Calculated properties

* the gas-phase dissociative ionization e⁻ + ZrCl3(SMe) → ZrCl3 + SMe⁺ + 2 e⁻: PBE0-D3(BJ)//ωB97X-D3(BJ) (remark: not checked against measurements) thermochemical threshold E_th(0 K) 12.65 eV
* Al/Co-terminated CoAl(110) with adsorbed CH3C(N)NC: RPBE//rev-vdW-DF2 (remark: the same calculation in rev-vdW-DF2 missed its lab check; the program warned about an electronic state) formation energy w.r.t. CH4(g) + NH3(g) + H2(g) 4.71 eV
* otherwise H-covered Ge(001)-2×1, reaction SnH3* → SnH* + H2(g) (elimination from an adsorbed fragment; the group's H leaves with one of its own H atoms) at the two atoms of one dimer (Ge-SnH3 and Ge-H), 2.56 nm² cell: r2SCAN+rVV10 (remark: not checked against measurements; a higher saddle may lie on the way; a lower path may exist; the surface rearranged as it relaxed) activation energy E_a 1.37 eV, reverse activation barrier measured from the adsorbed final state 0.88 eV
* dissociation of adsorbed COH into adsorbed CO and H on Ru(10-15): optB88-vdW//rev-vdW-DF2 (remark: the same calculation in rev-vdW-DF2 missed its lab check) forward activation barrier from the adsorbed reactant 0.37 eV
* MnP-type NiSi(010)/15.8 O atoms per nm²/MnP-type NiSi(010) junction, layers listed bottom to top, close-packed directions aligned: RPBE (remark: the same calculation in r2SCAN missed its lab check; an idealized interface; the parted faces rebuild; a lower structure may exist) work of separation W_sep at the weakest plane 0.55 J m⁻²
* pristine NiAl (110) facet, surface Al atom (bonded to 6 Ni and 4 Al, and to Br of the adsorbate; level with the adsorbate-free surface's top heavy atom) beside reacted HBr (split into Br (on Al and Ni) and H (on Ni)), adsorbate coverage of 1.08 per nm²: RPBE ΔSCF on r2SCAN+rVV10 geometries (remark: its lab check passed, but had no case like this; its calibration, in a metal, may not carry over; other products may be lower) Al 2p3/2 BE (vs. E_F, one-point calibration to experiment) 72.86 eV
* β-phase Si3N4 (0001) surface with areal densities of 6.0 NH2/nm² and 6.0 NH/nm², band of the N-H stretch of hydrogen-bonded NH2 bonded to two Si (the lower in wavenumber of 2 such; one mode per cell) at the reacting site before the step N-MoF5* + N2H4 → N-MoF4(NHNH2)* + HF (earlier: MoF6 binds at N-H and loses F as HF; one surface proton had also moved), cell covering 1.5 square nanometres: rev-vdW-DF2 (remark: not checked against measurements) I_IR per cell (E ⊥ surface) 4.1 km/mol
* CsCl-type RuAl(110)/7.9 N atoms per nm²/CsCl-type RuAl(110) junction, layers listed bottom to top, close-packed directions aligned: r2SCAN meta-GGA (remark: an idealized interface; a lower structure may exist) net areal charge of the N from Bader (QTAIM) partitioning -14.1 e/nm²
* zinc-blende BP, tungsten replacing boron, q = -1, defect density 1×10²⁰ cm⁻³, RTA at 300 K, without phonon-carrier scattering: PBEsol (partly with r2SCAN force constants) + T-matrix and Boltzmann transport (remark: the same calculation in r2SCAN missed its lab check on dopants that give free carriers; from a small supercell, whose images affect the defect strongly) frequency up to which the spectral thermal conductivity integrates to 50% of κ_lat 6.0 THz, phonon MFP at 50% thermal conductivity accumulation 78 nm
* wurtzite AlN in P6_3mc, hydrogen in an interstitial position paired with boron replacing aluminum, charge +1, atom: N with 1 H at 1.01 Å and 3 Al at 1.88 to 1.90 Å, 1.0 Å from the defect: r2SCAN meta-GGA ground-state Bader charge of N -1.99 e, Δq_Bader(N) relative to the pristine bulk 0.41 e
* Ruddlesden-Popper Sr3Ti2O7 with 2 Ca for Sr in 2 formula units, lowest arrangement found, stress-free, space group Cc: DFT (PBEsol) (remark: not checked against measurements) lowest optical phonon frequency at q = 0 (24-atom cell, no non-analytic correction) 90 cm⁻¹, ω_max(Γ) (optical modes, 24-atom cell, no LO-TO splitting) 805 cm⁻¹
* the gas-phase reaction [Ge(NH2)2]2 → 2 Ge(NH2)2: PBE0-D3(BJ) (remark: not checked against measurements) dissociation enthalpy ΔH at 298 K 82.5 kJ/mol, molar reaction entropy Δ_rS_m at 298 K and 1 bar 185 J/(mol K)